DFT results

According to r2SCAN+rVV10, InBr in Cmcm (remark: no self-trapped carrier was found) has a self-trapping energy EST of a hole of 0.00 eV.